First-principles data

* Ba₅SnS₆ (C2/m, #12), +3% biaxial strain in the (100) plane, other dimensions held: HSE06 (remark: doubtful: two programs disagree under PBEsol) ΔE vs. the undeformed cell 17.69 meV/atom
* ordered Ba₀.₅Ca₀.₅AgAs (P-3m1, #164), -1.5% uniaxial strain along [11-20]: r2SCAN ΔE vs. the undeformed cell 1.841 meV/atom, uniaxial stress (tension positive) -1.555 GPa
* SiP2O6F2 (P-3), +0.75% biaxial strain in the (0001) plane: rev-vdW-DF2 ΔE vs. the undeformed cell 0.345 meV/atom, half-trace of the in-plane stress tensor (compression negative) 0.976 GPa
* Mo₃Te₄ (R-3, #148), -0.8% biaxial strain in the (11-20) plane: r2SCAN0 ΔE vs. the undeformed cell 0.401 meV/atom, half-trace of the in-plane stress tensor (compression negative) -0.361 GPa
* ZnCN₂ (R-3m, #166), +2% uniaxial strain along [1-100]: r2SCAN+rVV10 ΔE vs. the undeformed cell 1.483 meV/atom, uniaxial stress (tension positive) 2.411 GPa
* Sc₄Pt₃Zn (P4/mmm, #123), +1.6% biaxial strain in the (001) plane, other dimensions held: PBEsol (remark: doubtful) ΔE vs. the undeformed cell 7.566 meV/atom
* L12-ordered CoPt₃, +1.5% uniaxial strain along [110], other dimensions held: MEAM (force field) ΔE vs. the undeformed cell 3.444 meV/atom, uniaxial stress (tension positive) 4.986 GPa
* AgAlS2 (P3m1), +1% uniaxial strain along [11-20], other dimensions held: AM05 ΔE vs. the undeformed cell 0.666 meV/atom, uniaxial stress (tension positive) 1.263 GPa
* Cd₄Zn₂S₃Te₃ (Cm, #8), -0.5% biaxial strain in the (001) plane: Stillinger-Weber (force field) ΔE vs. the undeformed cell 0.472 meV/atom, half-trace of the in-plane stress tensor (compression negative) -0.553 GPa
* Cs2NaScCl6 double perovskite (Fm-3m), +2% biaxial strain in the (001) plane, other dimensions held: PBEsol ΔE vs. the undeformed cell 3.524 meV/atom, half-trace of the in-plane stress tensor (compression negative) 0.932 GPa
* anti-K2NiF4-type Ca₄As₂O, +1.5% biaxial strain in the (100) plane, other dimensions held: PET-MAD-S 1.6 (machine-learned potential) ΔE vs. the undeformed cell 4.725 meV/atom, half-trace of the in-plane stress tensor (compression negative) 2.148 GPa
* MgCdZn4O6 (P3), +3% biaxial strain in the (0001) plane, other dimensions held: HSE06 (remark: doubtful: two programs disagree under PBEsol) ΔE vs. the undeformed cell 19.98 meV/atom
* BaSrZr2O6 (Amm2), +1% biaxial strain in the (100) plane: SevenNet-0+D3(BJ) (machine-learned potential) ΔE vs. the undeformed cell 2.914 meV/atom, half-trace of the in-plane stress tensor (compression negative) 3.027 GPa
* Be8CoIrAl2 (P-4m2), -0.5% uniaxial strain along [100]: PET-OMAD-S (machine-learned potential) ΔE vs. the undeformed cell 0.206 meV/atom, uniaxial stress (tension positive) -1.535 GPa
* CuHg2AlSe4 (Cm), +1% uniaxial strain along [001]: PET-MAD-S 1.6 (machine-learned potential) ΔE vs. the undeformed cell 0.324 meV/atom, uniaxial stress (tension positive) 0.379 GPa
* InGaPSb (R3m), -1.5% uniaxial strain along [11-20]: SevenNet-l3i5+D3(BJ) (machine-learned potential) ΔE vs. the undeformed cell 0.967 meV/atom, uniaxial stress (tension positive) -0.763 GPa